First-principles data

Crystal  Symmetry  System  Method  Remark  Result
Y2Sc6O  Fm-3m  -  r²SCAN+D3(BJ)  -  density of electronic states g(E) within roughly 0.4 eV on either side of the Fermi level 1.413 states/eV per atom
Pb3CdS4  Pm-3m  -  GGA-PBEsol  -  density of electronic states g(E) within roughly 0.4 eV on either side of the Fermi level 0.140 states/eV per atom
NbPd5Zn  P4/mmm  neutral Pd-on-Zn antisite, 28-atom cell  r²SCAN  -  density of electronic states g(E) within roughly 0.4 eV on either side of the Fermi level 0.462 states/eV per atom
monoclinic indium germanate  -  -  HSE06  -  mean nearest-neighbour (NN) distance of germanium for a coordination number of 4 1.744 Å
CeCo3B2  P6/mmm  neutral Co vacancy, 36-atom cell, from the pure elements  MACE-MPA-0 (machine-learned potential)  -  defect formation energy 2.35 eV
(1 0 0) MgZn2S2Se surface  Imm2  3.9 Å thick layer  rev-vdW-DF2  -  calculated smallest direct gap 2.652 eV
TiCoAl  I4mm  -  GGA-PBEsol  -  B_0 155 GPa
Zn3SiGe2C3S3  P31m  -  GGA-PBEsol  -  enthalpy of formation -0.06 eV per atom
V5Al  Cmmm  -  LDA  doubtful: it includes the strain energy of another functional's geometry  enthalpy of formation -0.09 eV per atom
Ni5GeAs  P4/mmm  neutral Ni vacancy (10-fold site), pure-element reservoirs, 28-atom supercell  MACE-MPA-0 (machine-learned potential)  -  defect formation energy 0.64 eV
Cu3TaTe4 (copper tantalum telluride)  P-43m  Bi replacing Te, 1/16 substitution  PET-MAD-S 1.6 (machine-learned potential)  -  ΔE_sub 1.49 eV
Cu2HgSnTe4  I-42m  Bi substituting for Hg, 1 in 4  r²SCAN  -  ΔE_sub 1.07 eV